First-principles data

Pd2AgCu3, thin (101)-oriented layer, parent-cubic {310} orientation, with a thickness of about 8 Å by DFT (PBEsol) => unit cell dimension a 3.000 Å, b 9.358 Å, avg. NN distance r_NN 2.537 Å, thickness t measured between outermost atomic centres 7.310 Å
Cd4Zn2Se5Te (Cm) by HSE06 hybrid DFT => unit cell dimension a 15.88 Å, b 4.283 Å, unit cell dimension c 10.23 Å, theoretical density 5.457 g/cm³, avg. NN distance r_NN 2.566 Å, lattice parameter β (conventional cell) 105.4 °
CaAg4Al6 (P-6m2), Pd substitutional on Ag (9-fold site), 1 in every 12 substituted by r2SCAN meta-GGA => unit cell dimension a 7.415 Å, unit cell dimension c 4.197 Å, average nearest-neighbor distance at the 9-coordinate dopant site 2.589 Å, relative change in mean atomic volume -0.763 %
L21 MnCo2Ge, Mo substitutional on Ge, 1 in every 8 substituted by DFT (PBEsol) => unit cell dimension a 5.679 Å, average nearest-neighbor distance at the 8-coordinate dopant site 2.459 Å, relative change in mean atomic volume 1.388 %